Computed values

Q: What does r2SCAN ΔSCF give for a metal with a share of the trapped electrons at interstitial H (charge -1; with two electrons trapped on metals) in amorphous In-Zn oxide (In:Zn = 1:5) (remark: not checked against measurements; a learned potential made the glass; most sites may ionize in a larger cell; most sites include a lasting rearrangement of the glass; most sites are probably less stable than at charge +1)?
A: The scatter (1σ) of the core-level In 3d binding-energy shift (over 14 sites where that is In) is 0.26 eV.

Task: estimate the LAK ΔSCF on r2SCAN geometries result for the nearest metal to an H on metal at an O vacancy holding one H (charge -1; with two electrons trapped on metals) in amorphous InGaZnO_x (In/Ga/Zn molar ratio 2/3/1) (remark: not checked against measurements; a learned potential made the glass; most sites are probably less stable than at charge +1).
Answer: scatter (1σ) of the core-level In 3d binding-energy shift (over 5 sites where that is In) 0.31 eV

Task: estimate the LAK ΔSCF on r2SCAN geometries result for the nearest metal to an H on metal at interstitial H (charge -1) in amorphous In-Zn-O with In:Zn = 5:1 (remark: not checked against measurements; a learned potential made the glass; some sites aren't minima in HSE06; some sites include a lasting rearrangement of the glass; most sites probably have a lower form).
Answer: scatter (1σ) of the core-level In 3d binding-energy shift (over 25 sites where that is In) 0.30 eV

Q: What does LAK ΔSCF on r2SCAN geometries give for the metal atom (of those within 4 Å) whose 1s level changes most at an O vacancy (charge +2) in amorphous In-Ga oxide (In:Ga = 1:1) (remark: not checked against measurements; a learned potential made the glass; some sites aren't minima in HSE06; some sites include a lasting rearrangement of the glass)?
A: The scatter (1σ) of the core-level In 3d binding-energy shift (over 27 sites where that is In) is 0.37 eV.